DFT results

As$_{9}$Se$_{4}$S$_{2}$ (space group No. 2) / BEEF-vdW / density of states N(E) averaged over approximately E$_{F}$ ± 0.4 eV 0.325 states/eV per atom
Sn3Ge7Si2 (space group Cm), +2% biaxial strain in the (010) plane, other dimensions held / PBEsol / density of states N(E) averaged over approximately E$_{F}$ ± 0.4 eV 0.167 states/eV per atom / energy relative to the unstrained structure 8.469 meV atom⁻¹ / average in-plane stress (tensile positive) 2.687 GPa
InFe$_{2}$Ti (space group No. 123), +−+− spin arrangement / AM05 / density of states N(E) averaged over approximately E$_{F}$ ± 0.4 eV 1.114 states/eV per atom / largest atomic spin magnetic moment 0.563 Bohr magnetons
W$_{2}$Ca$_{3}$N$_{6}$ (space group No. 139), -1% equibiaxial strain in (001) / r2SCAN / density of states N(E) averaged over approximately E$_{F}$ ± 0.4 eV 0.083 states/eV per atom / energy relative to the unstrained structure 3.395 meV atom⁻¹ / average in-plane stress (tensile positive) -3.742 GPa
Cd6SSe4Te (space group Cm), at 4.5 GPa / PBEsol / density of states N(E) averaged over approximately E$_{F}$ ± 0.4 eV 0.234 states/eV per atom
MoSi$_{2}$C$_{3}$ (space group No. 36) / TM / density of states N(E) averaged over approximately E$_{F}$ ± 0.4 eV 0.404 states/eV per atom
Co2Ir3NiAl6 (space group Pm) / OFR2 / density of states N(E) averaged over approximately E$_{F}$ ± 0.4 eV 0.315 states/eV per atom / DOS spin polarization near E$_{F}$ 22.84 % / largest atomic spin magnetic moment 0.733 Bohr magnetons
Al$_{12}$MoNb$_{2}$ (space group No. 8) / r2SCAN / density of states N(E) averaged over approximately E$_{F}$ ± 0.4 eV 0.419 states/eV per atom
GaNi$_{4}$Mn$_{4}$Nb$_{4}$Si$_{3}$ (space group No. 215) / r2SCAN / density of states N(E) averaged over approximately E$_{F}$ ± 0.4 eV 0.540 states/eV per atom / DOS spin polarization near E$_{F}$ 30.92 % / largest atomic spin magnetic moment 0.932 Bohr magnetons
Sc6IrCo5 (space group Cmmm), +1.5% uniaxial strain along [001] / HSE06 / density of states N(E) averaged over approximately E$_{F}$ ± 0.4 eV 0.315 states/eV per atom / DOS spin polarization near E$_{F}$ -3.88 % / largest atomic spin magnetic moment 1.367 Bohr magnetons
Hf$_{3}$CrSc$_{3}$N$_{8}$ (space group No. 166) / HSE06 / density of states N(E) averaged over approximately E$_{F}$ ± 0.4 eV 0.087 states/eV per atom / DOS spin polarization near E$_{F}$ 81.81 % / largest atomic spin magnetic moment 2.734 Bohr magnetons
AuPdV$_{2}$S$_{4}$ (space group No. 162) / r2SCAN / density of states N(E) averaged over approximately E$_{F}$ ± 0.4 eV 0.465 states/eV per atom / energy relative to the P-3m1 ordering 4.982 meV atom⁻¹
Zn$_{6}$GeO$_{8}$ (space group No. 225), under an applied pressure of 6 GPa / PBEsol+SOC / density of states N(E) averaged over approximately E$_{F}$ ± 0.4 eV 0.216 states/eV per atom
NaBa3Ta2O9 (space group P-3m1), +1.8% shear strain between [1-100] and [11-20] / r2SCAN / density of states N(E) averaged over approximately E$_{F}$ ± 0.4 eV 0.641 states/eV per atom / energy relative to the unstrained structure 0.919 meV atom⁻¹ / σ$_{shear}$ 1.128 GPa
Bi2O2Te (space group I4/mmm) / PBEsol+D3 / density of states N(E) averaged over approximately E$_{F}$ ± 0.4 eV 0.075 states/eV per atom
Ta3Mn7FeAl (space group P3m1) / SOGGA / density of states N(E) averaged over approximately E$_{F}$ ± 0.4 eV 1.193 states/eV per atom / DOS spin polarization near E$_{F}$ -0.01 % / largest atomic spin magnetic moment 0.630 Bohr magnetons
Sn9Si7 (space group P3m1) / MS2 / density of states N(E) averaged over approximately E$_{F}$ ± 0.4 eV 0.151 states/eV per atom
Pd4In3Sn3 (space group P2/c) / r2SCAN+D3(BJ) / density of states N(E) averaged over approximately E$_{F}$ ± 0.4 eV 0.350 states/eV per atom
InGeBi (space group Pnma) / r2SCAN (remark: doubtful) / density of states N(E) averaged over approximately E$_{F}$ ± 0.4 eV 0.446 states/eV per atom
Y5ScRh3Pd3 (space group Imm2) / LDA / density of states N(E) averaged over approximately E$_{F}$ ± 0.4 eV 0.565 states/eV per atom
CuCo$_{7}$Nb$_{3}$Ti (space group No. 160) / r2SCAN / density of states N(E) averaged over approximately E$_{F}$ ± 0.4 eV 1.293 states/eV per atom
PbRuO3 (space group Pnma), at 8 GPa / HSE12 / density of states N(E) averaged over approximately E$_{F}$ ± 0.4 eV 0.073 states/eV per atom / DOS spin polarization near E$_{F}$ -30.31 % / largest atomic spin magnetic moment 1.234 Bohr magnetons
Ni$_{8}$CoFe$_{3}$ (space group No. 65), (001) biaxial strain, ε$_{∥}$ = +1.5%, ε$_{⊥}$ = 0 / PBEsol / density of states N(E) averaged over approximately E$_{F}$ ± 0.4 eV 0.855 states/eV per atom / DOS spin polarization near E$_{F}$ -59.23 % / largest atomic spin magnetic moment 2.834 Bohr magnetons / energy relative to the unstrained structure 6.584 meV atom⁻¹ / average in-plane stress (tensile positive) 6.798 GPa
Y$_{4}$SiGeTe$_{2}$ (space group No. 65) / optB88-vdW / density of states N(E) averaged over approximately E$_{F}$ ± 0.4 eV 0.309 states/eV per atom